At the DFT (r2SCAN) level, an O atom (neighbours Ga at 1.93 Å (which has 5 O), Zn at 1.95 Å (4 O), In at 2.13 Å (6 O), Zn at 2.27 Å (5 O); 2.52 Å from the defect) at interstitial H (charge 0; as H on metal; nearest metals Zn at 1.8 Å, Ga at 2.5 Å, Ga at 2.6 Å, Ga at 2.8 Å and Zn at 2.9 Å) in non-crystalline InGaZnO4 (remark: a learned potential made the glass; the structure isn't a minimum in HSE06; this form is never the stable one in HSE06) shows a site-projected s spin magnetisation (PAW sphere) of 0.004 electrons and a p spin population ρp inside the atom's PAW sphere of 0.071 electrons.
At the DFT (r2SCAN) level, a Zn atom (neighbours O at 1.93, 1.97 and 2.03 Å; nearest metal Zn at 2.78 Å; 1.8 Å from the defect) at an O vacancy (charge +1; the missing O was bonded to 4 Zn; nearest metals Zn at 1.8 Å, Zn at 2.2 Å, Zn at 2.2 Å, Zn at 2.5 Å and Zn at 3.3 Å) in amorphous gallium-zinc oxide (1:2 Ga:Zn) (remark: a learned potential made the glass; it may ionize in a larger cell; this form is never the stable one in HSE06) shows a site-projected s spin magnetisation (PAW sphere) of 0.042 electrons, a p spin population ρp inside the atom's PAW sphere of 0.023 electrons and a l = 2 spin population in the atom's PAW augmentation sphere of 0.006 electrons.
According to HSE06 on r²SCAN geometries, an In atom (neighbours O at 2.05, 2.12, 2.13, 2.17 and 2.29 Å; nearest metal Ga at 3.06 Å; 5.7 Å from the defect) at an O vacancy (charge +1; the missing O was bonded to 2 Ga and 2 Zn; nearest metals Zn at 1.4 Å, Ga at 1.8 Å, Zn at 2.3 Å, Ga at 2.3 Å and Ga at 3.4 Å) in amorphous In-Ga-Zn oxide (In:Ga:Zn = 1:3:2) (remark: a learned potential made the glass; this form is never the stable one in HSE06) has a site-projected s spin magnetisation (PAW sphere) of 0.001 electrons, a p spin population ρp inside the atom's PAW sphere of 0.000 electrons and a l = 2 spin population in the atom's PAW augmentation sphere of 0.000 electrons.
At the HSE06 on r²SCAN geometries level, a Ga atom (neighbours O at 1.88, 1.91 and 1.96 Å; nearest metal Zn at 2.94 Å; 1.93 Å from the defect) with the most spin in its sphere at an O vacancy (charge +1; the missing O was bonded to 1 In, 1 Ga and 1 Zn; nearest metals Ga at 1.9 Å, Zn at 2.0 Å, In at 2.9 Å, Ga at 3.1 Å and Ga at 3.2 Å) in a-In–Ga–Zn–O with cation ratio In:Ga:Zn = 1:2:1 (remark: a learned potential made the glass; this form is never the stable one in HSE06) shows a site-projected s spin magnetisation (PAW sphere) of 0.125 electrons, a p spin population ρp inside the atom's PAW sphere of 0.109 electrons and a l = 2 spin population in the atom's PAW augmentation sphere of 0.010 electrons.
At the LAK on r²SCAN geometries level, a Zn atom (neighbours O at 1.91, 1.92, 2.06 and 2.29 Å; nearest metal Ga at 2.95 Å; 4.7 Å from the defect) at an O vacancy (charge +1; the missing O was bonded to 1 Ga and 3 Zn; nearest metals Ga at 1.8 Å, Zn at 1.9 Å, Zn at 2.3 Å, Zn at 2.7 Å and Zn at 3.0 Å) in amorphous In-Ga-Zn oxide (In:Ga:Zn = 1:3:6) (remark: a learned potential made the glass; this form is never the stable one in HSE06) shows a site-projected s spin magnetisation (PAW sphere) of 0.003 electrons, a p spin population ρp inside the atom's PAW sphere of 0.002 electrons and a l = 2 spin population in the atom's PAW augmentation sphere of 0.001 electrons.
At the DFT (r2SCAN) level, an In atom (neighbours O at 2.15, 2.16, 2.18, 2.26, 2.28 and 2.31 Å; nearest metal In at 3.14 Å; 2.4 Å from the defect) at an O vacancy holding one H (charge 0; as H on metal; the missing O was bonded to 1 In and 2 Ga; nearest metals In at 1.9 Å, Zn at 2.0 Å, In at 2.4 Å, In at 2.5 Å and Ga at 3.4 Å) in a-In–Ga–Zn–O with cation ratio In:Ga:Zn = 4:1:1 (remark: a learned potential made the glass; the structure isn't a minimum in HSE06; this form is never the stable one in HSE06) shows a site-projected s spin magnetisation (PAW sphere) of -0.001 electrons, a p spin population ρp inside the atom's PAW sphere of -0.001 electrons and a l = 2 spin population in the atom's PAW augmentation sphere of 0.001 electrons.
At the HSE06 on r²SCAN geometries level, a Zn atom (neighbours O at 1.93, 1.96 and 2.06 Å; nearest metal Ga at 2.71 Å; 1.96 Å from the defect) at an O vacancy holding one H (charge 0; as H on metal; the missing O was bonded to 1 Ga and 3 Zn; nearest metals Ga at 1.6 Å, Zn at 2.0 Å, Zn at 2.1 Å, Zn at 2.8 Å and Ga at 3.2 Å) in amorphous gallium-zinc oxide (1:5 Ga:Zn) (remark: a learned potential made the glass; this form is never the stable one in HSE06) shows a site-projected s spin magnetisation (PAW sphere) of 0.067 electrons, a p spin population ρp inside the atom's PAW sphere of 0.054 electrons and a l = 2 spin population in the atom's PAW augmentation sphere of 0.006 electrons.
At the LAK on r²SCAN geometries level, an O atom (neighbours Zn at 1.90 Å (which has 2 O), Ga at 1.97 Å (5 O), Zn at 2.07 Å (3 O), Zn at 2.16 Å (5 O); 2.45 Å from the defect) at an O vacancy holding one H (charge 0; as H on metal; the missing O was bonded to 1 Ga and 3 Zn; nearest metals Zn at 1.8 Å, Ga at 1.8 Å, Zn at 2.9 Å, Zn at 3.4 Å and Zn at 3.4 Å) in a-In–Ga–Zn–O with cation ratio In:Ga:Zn = 1:1:2 (remark: a learned potential made the glass; this form is never the stable one in HSE06) shows a site-projected s spin magnetisation (PAW sphere) of 0.004 electrons and a p spin population ρp inside the atom's PAW sphere of 0.052 electrons.